DFT results

At the PBE0-D3(BJ)/SMD//B3LYP-D4 level, aqueous Sc-O scission with H₃PO₄ as the etching species (Sc(OH)F(H₂O)-OSc(OH)₂(H₂O) cluster for Sc₂O₃) (3 further explicit waters, etchant at 1 mol/L, an alternative to the lowest path found, a path on which the metal first binds the new group) (remark: this method missed its lab check; the metal has fewer neighbors than in many solids, so may react far more easily than its film; the metal may hold too few waters; ωB97M-V's barriers on metals are below measured ones; forms with a further bridge, which can be much lower, were left out) shows an effective activation Gibbs energy at 25 °C (maximum rise above the lowest preceding minimum, reactants included) of 44.7 kJ mol⁻¹.
At the harmonic transition-state theory on RPBE//rev-vdW-DF2 level, the surface reaction MoBr₄* + Si* ⟶ MoBr₃* + SiBr* over Si-terminated Mo₃Si(110) with 17.7 nm⁻² of preadsorbed Si (1.35 nm² cell) (remark: the surface itself rearranges; the barrier may be too high, as the path starts above the reactants' lowest state; the search may have missed a lower arrangement of the layer; a lower path, on which other bonds change too, may exist; the barrier may be too low, as DFT didn't follow the whole path; DFT didn't follow the whole path) shows a log10(kf/s⁻¹) at 200 °C, per site at unit coverages of -1.5, a log10(kf/s⁻¹) at 300 °C, per site at unit coverages of 1.0 and a log10(kf/s⁻¹) at 400 °C, per site at unit coverages of 2.8.
According to HSE06, a defect pair of a Ca-on-Y substitution and a Ca-on-Y substitution in cubic Y₂O₃ (charge -1, spin 1/2, on the Y site with 6 O at a mean 2.28 Å and the Y site with 6 O at a mean 2.28 Å, about C1 symmetry, nucleus: Y with 6 O at 2.25 to 2.29 Å, 2.29 Å from the atom with the most spin) (remark: this charge is never the stable one; the isotropic part lacks core polarization) has a ⁸⁹Y isotropic hyperfine coupling constant of 7.69 MHz and a ⁸⁹Y dipolar hyperfine coupling constant T (A∥ = A_iso + 2T) of -0.17 MHz.
According to LAK on r2SCAN geometries, an O atom (bonded to 3 Ga; 3.08 Å from the defect) at an O vacancy (charge +2; the missing O was bonded to 3 Ga; nearest metals Ga at 2.0 Å, Ga at 2.5 Å, Ga at 3.1 Å, Ga at 3.5 Å and Ga at 3.5 Å) in amorphous Ga-Zn-O with Ga:Zn = 2:1 (remark: such values missed their lab check; a learned potential made the glass) has a nuclear quadrupole coupling constant C_Q of ¹⁷O of 5.32 MHz.
According to DD-PBE0 on r2SCAN+rVV10 geometries, halite-structure MgO with 1 B plus 1 Li on the Mg sublattice, 16 formula units per cell (lowest arrangement found, stress-free, space group Cm) (remark: not checked against measurements) has a theoretical band gap of 7.6 eV.
At the rev-vdW-DF2 level, the reaction Al(CH3CH(CH2)CH3)2(Me-amd)* → Al(CH3CH(CH2)CH3)2* + Me-amd* on Al/Cu-terminated θ-CuAl2(101) (Me-amd: N,N'-dimethylacetamidinate) (remark: this method puts whole depositions too far uphill) shows a ΔE of reaction with adsorbates at infinite separation of 0.04 eV.
According to ωB97M-V/SMD//B3LYP-D4, Si-H oxidation in SiH₂(SiH₃)-H by H₂O₂ with NH₃ in water (Si cluster model) (3 further explicit waters, etchant at 1 mol/L, its parts already together, multistep oxidation) (remark: this method missed its lab check; the change with temperature is unreliable) has an effective activation Gibbs energy at 80 °C (maximum rise above the lowest preceding minimum, reactants included) of 122.3 kJ mol⁻¹ and a log10 of the reaction rate per bond in 1/s from the Eyring equation at 80 °C with the preassociated etchant complex at 1 M of -5.2.
At the rev-vdW-DF2 level, an ordered monolayer of the phosphonic acid C18H39O3P (R-PO(OH)2 → RPO3H* + ½ H2, R = octadecyl) on clean Nb(110) (3.72 molecules per nm², 2 per cell) (remark: this kind of calculation missed its lab check; such changes were mostly too negative) shows a ΔWF upon coating of -2.00 eV.